Zn<sub>2</sub>Mg<sub>7</sub>Ba<sub>3</sub> [R-3m] by r2SCAN -> field gradient Vzz (Zn) -1.57 ×10²¹ V/m², field gradient's asymmetry (Zn) 0.00, quadrupole coupling size (Zn) 4.62 MHz, highest NQR line (Zn) 1.39 MHz
Ba3Pd4As4 [Pmmm] by r2SCAN -> reflectance (450 nm) 36 %, reflectance (550 nm) 36 %, reflectance (633 nm) 35 %, reflectance (650 nm) 35 %
AtCl<sub>3</sub> [Cmc2<sub>1</sub>] by HSE06 -> calculated band gap 2.3 eV
ZrNb2Co [P21/m] by r2SCAN -> field gradient Vzz (Zr) -3.33 ×10²¹ V/m², field gradient's asymmetry (Zr) 0.44, quadrupole coupling size (Zr) 14.2 MHz, highest NQR line (Zr) 4.11 MHz, field gradient Vzz (Nb) 1.28 ×10²¹ V/m², field gradient's asymmetry (Nb) 0.48
PdCd<sub>2</sub>Cl<sub>8</sub> [C2/m] by r2SCAN+rVV10 -> nearest neighbours (Pd–Cl) 2.33 Å, nearest neighbours (Cd–Cl) 2.42 Å
C<sub>8</sub>H<sub>11</sub>N<sub>9</sub>O<sub>5</sub> [P2<sub>1</sub>/m] by r2SCAN+rVV10 -> distance to the next valence band 0.02 eV
LuOCl [R-3m] by r2SCAN+rVV10 -> mean Bader charge (Lu) 2.16 e, mean Bader charge (O) -1.42 e, mean Bader charge (Cl) -0.74 e
CuPdMgSi [F-43m] by r2SCAN -> electrons per atom (filled shells, Pd 4d) 9.5, band centre from the Fermi level (filled shells, Pd 4d) -4.01 eV, electrons per atom (filled shells, Cu 3d) 9.8, band centre from the Fermi level (filled shells, Cu 3d) -3.68 eV, electrons per atom (filled shells, Si 3p) 3.6, band centre from the Fermi level (filled shells, Si 3p) -4.01 eV
RuMg<sub>2</sub>NaH<sub>7</sub> [P6<sub>3</sub>/mmc] by r2SCAN -> nearest neighbours (Ru–H) 1.68 Å, nearest neighbours (Mg–H) 2.04 Å, nearest neighbours (Na–H) 2.34 Å
HfMnCsS<sub>3</sub> [Cmcm] by r2SCAN -> nearest neighbours (Mn–S) 2.32 Å, nearest neighbours (Hf–S) 2.61 Å, nearest neighbours (Cs–S) 3.49 Å
ThCeCsTe<sub>6</sub> [Amm2] by r2SCAN+rVV10 -> formation energy -1.3 eV per atom
NpTeCl<sub>9</sub> [P-1] by r2SCAN+rVV10 -> mean Bader basin volume (Np) 17.0 Å³, mean Bader basin volume (Te) 18.8 Å³, mean Bader basin volume (Cl) 31.1 Å³
SnNiCdO<sub>4</sub> [Imma] by r2SCAN+U -> electrons per atom (filled shells, Sn 5p) 0.9, band centre from the valence band top (filled shells, Sn 5p) -4.54 eV, electrons per atom (filled shells, O 2p) 5.2, band centre from the valence band top (filled shells, O 2p) -3.13 eV
rocksalt LaSe by r2SCAN+rVV10 -> unscreened plasma energy of free electrons 5.51 eV, lowest plasmon 11.44 eV, plasmonic quality −ε1/ε2 at 633 nm 0.51, sunlight absorbed by an opaque piece 43 %, daylight through a 10 nm film 69 %, mean interband ε2 from 800 to 2500 nm 3.4
Al<sub>6</sub>Cd<sub>4</sub>PoO<sub>12</sub> [I-43m] by HSE06 -> calculated least direct gap 3.34 eV, calculated band gap with spin-orbit coupling 2.87 eV, calculated least direct gap with spin-orbit coupling 2.87 eV
GaAgSr<sub>2</sub> [P2<sub>1</sub>/m] by r2SCAN -> states at the Fermi level per eV per atom of its element (Sr 4d) 0.43, states at the Fermi level per eV per atom of its element (Ag 4d) 0.050, states at the Fermi level per eV per atom of its element (Ga 4s) 0.020, states at the Fermi level per eV per atom of its element (Ga 4p) 0.97